Simulation summary

r2SCAN with spin–orbit coupling gives conduction electrons in N2H7GaF4 (C2/m) a thermoelectric power (TEP) at 900 K with doping of 1e+18 per cubic centimetre of -550 μV K⁻¹, a thermoelectric power (TEP) at 900 K with doping of 1e+19 per cubic centimetre of -354 μV K⁻¹ and a thermoelectric power (TEP) at 900 K with doping of 1e+20 per cubic centimetre of -169 μV K⁻¹.
r2SCAN with spin–orbit coupling predicts that conduction electrons in Au2MgF8 (P21/c) has a thermoelectric power (TEP) at 900 K with doping of 1e+18 per cubic centimetre of -799 μV K⁻¹, a thermoelectric power (TEP) at 900 K with doping of 1e+19 per cubic centimetre of -601 μV K⁻¹, a thermoelectric power (TEP) at 900 K with doping of 1e+20 per cubic centimetre of -402 μV K⁻¹ and a thermoelectric power (TEP) at 900 K with doping of 1e+21 per cubic centimetre of -202 μV K⁻¹.
HSE06 with spin–orbit coupling gives holes in NaClO4·2H2O (P-1) (remark: The holes are so heavy that they may hop rather than move in bands, which the calculation assumes) a thermoelectric power (TEP) at 900 K with doping of 1e+18 per cubic centimetre of 883 μV K⁻¹, a thermoelectric power (TEP) at 900 K with doping of 1e+19 per cubic centimetre of 684 μV K⁻¹, a thermoelectric power (TEP) at 900 K with doping of 1e+20 per cubic centimetre of 486 μV K⁻¹ and a thermoelectric power (TEP) at 900 K with doping of 1e+21 per cubic centimetre of 287 μV K⁻¹.
r2SCAN with spin–orbit coupling predicts that conduction electrons in Pd2BiLiO4 (P4/nmm) (remark: The undoped crystal's own electrons and holes change the coefficient by 10 μV/K or more up to 10¹⁸ per cm³ at 600 K and up to 10¹⁹ at 900 K, and the second set's often at heavier doping and lower temperature too. Those values hang on the gap, and on giving electrons and holes the same relaxation time. r2SCAN usually makes a gap too narrow. HSE06 gives these bands a gap of 1.66 eV) has a thermoelectric power (TEP) at 900 K with doping of 1e+18 per cubic centimetre of -231 μV K⁻¹, a thermoelectric power (TEP) at 900 K with doping of 1e+19 per cubic centimetre of -378 μV K⁻¹, a thermoelectric power (TEP) at 900 K with doping of 1e+20 per cubic centimetre of -227 μV K⁻¹ and a thermoelectric power (TEP) at 900 K with doping of 1e+21 per cubic centimetre of -87 μV K⁻¹.
r2SCAN with spin–orbit coupling predicts that valence-band holes in CaGaO4B (Ccc2) (remark: The holes are so heavy that they may hop rather than move in bands, which the calculation assumes) has a thermoelectric power (TEP) at 900 K with doping of 1e+18 per cubic centimetre of 884 μV K⁻¹, a thermoelectric power (TEP) at 900 K with doping of 1e+19 per cubic centimetre of 686 μV K⁻¹, a thermoelectric power (TEP) at 900 K with doping of 1e+20 per cubic centimetre of 487 μV K⁻¹ and a thermoelectric power (TEP) at 900 K with doping of 1e+21 per cubic centimetre of 287 μV K⁻¹.
r2SCAN with spin–orbit coupling gives conduction electrons in GaCa6N5 (P63/mcm) (remark: The undoped crystal's own electrons and holes change the coefficient by 10 μV/K or more up to 10¹⁸ per cm³ at 900 K, and the second set's often at heavier doping and lower temperature too. Those values hang on the gap, and on giving electrons and holes the same relaxation time. r2SCAN usually makes a gap too narrow. HSE06 gives these bands a gap of 1.63 eV) a thermoelectric power (TEP) at 900 K with doping of 1e+18 per cubic centimetre of -509 μV K⁻¹, a thermoelectric power (TEP) at 900 K with doping of 1e+19 per cubic centimetre of -326 μV K⁻¹ and a thermoelectric power (TEP) at 900 K with doping of 1e+20 per cubic centimetre of -150 μV K⁻¹.
r2SCAN with spin–orbit coupling gives conduction electrons in Cs2PoBr6 (Fm-3m) a thermoelectric power (TEP) at 900 K with doping of 1e+18 per cubic centimetre of -714 μV K⁻¹, a thermoelectric power (TEP) at 900 K with doping of 1e+19 per cubic centimetre of -516 μV K⁻¹, a thermoelectric power (TEP) at 900 K with doping of 1e+20 per cubic centimetre of -318 μV K⁻¹ and a thermoelectric power (TEP) at 900 K with doping of 1e+21 per cubic centimetre of -114 μV K⁻¹.
r2SCAN with spin–orbit coupling gives conduction electrons in PtRuZr2Sb2 (I-42d) (remark: The undoped crystal's own electrons and holes change the coefficient by 10 μV/K or more up to 10¹⁸ per cm³ at 900 K, and the second set's often at heavier doping and lower temperature too. Those values hang on the gap, and on giving electrons and holes the same relaxation time. HSE06 gives these bands a gap of 1.59 eV) a thermoelectric power (TEP) at 900 K with doping of 1e+18 per cubic centimetre of -728 μV K⁻¹, a thermoelectric power (TEP) at 900 K with doping of 1e+19 per cubic centimetre of -552 μV K⁻¹, a thermoelectric power (TEP) at 900 K with doping of 1e+20 per cubic centimetre of -357 μV K⁻¹ and a thermoelectric power (TEP) at 900 K with doping of 1e+21 per cubic centimetre of -179 μV K⁻¹.
HSE06 with spin–orbit coupling gives valence-band holes in Bi2WO10Te2 (C2/c) a thermoelectric power (TEP) at 900 K with doping of 1e+18 per cubic centimetre of 744 μV K⁻¹, a thermoelectric power (TEP) at 900 K with doping of 1e+19 per cubic centimetre of 546 μV K⁻¹, a thermoelectric power (TEP) at 900 K with doping of 1e+20 per cubic centimetre of 349 μV K⁻¹ and a thermoelectric power (TEP) at 900 K with doping of 1e+21 per cubic centimetre of 159 μV K⁻¹.
HSE06 with spin–orbit coupling predicts that holes in Ba2Mg2P3 (C2/m) has a thermoelectric power (TEP) at 900 K with doping of 1e+18 per cubic centimetre of 322 μV K⁻¹, a thermoelectric power (TEP) at 900 K with doping of 1e+19 per cubic centimetre of 427 μV K⁻¹, a thermoelectric power (TEP) at 900 K with doping of 1e+20 per cubic centimetre of 235 μV K⁻¹ and a thermoelectric power (TEP) at 900 K with doping of 1e+21 per cubic centimetre of 46 μV K⁻¹.
r2SCAN with spin–orbit coupling gives conduction electrons in SnSiP3 (Pnma) (remark: The undoped crystal's own electrons and holes change the coefficient by 10 μV/K or more up to 10²¹ per cm³ at 300 K, up to 10²¹ at 600 K and up to 10²¹ at 900 K, and the second set's often at heavier doping and lower temperature too. Those values hang on the overlap, and on giving electrons and holes the same relaxation time. r2SCAN can close a real gap. HSE06 gives these bands no gap) a thermoelectric power (TEP) at 900 K with doping of 1e+18 per cubic centimetre of -4 μV K⁻¹, a thermoelectric power (TEP) at 900 K with doping of 1e+19 per cubic centimetre of -4 μV K⁻¹, a thermoelectric power (TEP) at 900 K with doping of 1e+20 per cubic centimetre of -3 μV K⁻¹ and a thermoelectric power (TEP) at 900 K with doping of 1e+21 per cubic centimetre of -1 μV K⁻¹.
r2SCAN with spin–orbit coupling predicts that valence-band holes in RuVAs (F-43m) (remark: The undoped crystal's own electrons and holes change the coefficient by 10 μV/K or more up to 10¹⁹ per cm³ at 600 K and up to 10²⁰ at 900 K, and the second set's often at heavier doping and lower temperature too. Those values, of which some even have their sign reversed, hang on the gap, and on giving electrons and holes the same relaxation time. r2SCAN usually makes a gap too narrow. HSE06 gives these bands a gap of 1.08 eV) has a thermoelectric power (TEP) at 900 K with doping of 1e+18 per cubic centimetre of -24 μV K⁻¹, a thermoelectric power (TEP) at 900 K with doping of 1e+19 per cubic centimetre of 44 μV K⁻¹, a thermoelectric power (TEP) at 900 K with doping of 1e+20 per cubic centimetre of 322 μV K⁻¹ and a thermoelectric power (TEP) at 900 K with doping of 1e+21 per cubic centimetre of 208 μV K⁻¹.
r2SCAN with spin–orbit coupling gives valence-band holes in ZnCd4O5 (R3m) (remark: The undoped crystal's own electrons and holes change the coefficient by 10 μV/K or more up to 10¹⁹ per cm³ at 300 K, up to 10²⁰ at 600 K and up to 10²⁰ at 900 K, and the second set's often at heavier doping and lower temperature too. Those values, of which some even have their sign reversed, hang on the gap, and on giving electrons and holes the same relaxation time. r2SCAN usually makes a gap too narrow. HSE06 gives these bands a gap of 1.08 eV) a thermoelectric power (TEP) at 900 K with doping of 1e+18 per cubic centimetre of -106 μV K⁻¹, a thermoelectric power (TEP) at 900 K with doping of 1e+19 per cubic centimetre of -96 μV K⁻¹, a thermoelectric power (TEP) at 900 K with doping of 1e+20 per cubic centimetre of 108 μV K⁻¹ and a thermoelectric power (TEP) at 900 K with doping of 1e+21 per cubic centimetre of 214 μV K⁻¹.
HSE06 with spin–orbit coupling predicts that valence-band holes in SnGa4Sb2Se (I-42m) has a thermoelectric power (TEP) at 900 K with doping of 1e+18 per cubic centimetre of 118 μV K⁻¹, a thermoelectric power (TEP) at 900 K with doping of 1e+19 per cubic centimetre of 397 μV K⁻¹, a thermoelectric power (TEP) at 900 K with doping of 1e+20 per cubic centimetre of 229 μV K⁻¹ and a thermoelectric power (TEP) at 900 K with doping of 1e+21 per cubic centimetre of 102 μV K⁻¹.
r2SCAN with spin–orbit coupling predicts that valence-band holes in RbScS2O8 (P-3m1) has a thermoelectric power (TEP) at 900 K with doping of 1e+18 per cubic centimetre of 867 μV K⁻¹, a thermoelectric power (TEP) at 900 K with doping of 1e+19 per cubic centimetre of 669 μV K⁻¹, a thermoelectric power (TEP) at 900 K with doping of 1e+20 per cubic centimetre of 470 μV K⁻¹ and a thermoelectric power (TEP) at 900 K with doping of 1e+21 per cubic centimetre of 272 μV K⁻¹.
r2SCAN with spin–orbit coupling predicts that electrons in YBi2O4F (P4/mmm) has a thermoelectric power (TEP) at 900 K with doping of 1e+18 per cubic centimetre of -489 μV K⁻¹, a thermoelectric power (TEP) at 900 K with doping of 1e+19 per cubic centimetre of -294 μV K⁻¹ and a thermoelectric power (TEP) at 900 K with doping of 1e+20 per cubic centimetre of -124 μV K⁻¹.